First-principles data

DFT-PBEsol predicts that As incorporated on the Al sublattice (As(Al)) in full-Heusler AlCo2Mn (substituted fraction x = 1/8) has an electronic DOS in a window of about ±0.4 eV centered on the Fermi energy of 0.550 states/eV per atom, a near-E_F spin polarization of 73.29 %, a total spin moment per cell of 34.02 μB and a maximum atom-resolved spin moment of 2.719 μB.
HSEsol predicts that PbRuYSi (P21/m, no. 11) has an electronic DOS in a window of about ±0.4 eV centered on the Fermi energy of 0.282 states/eV per atom.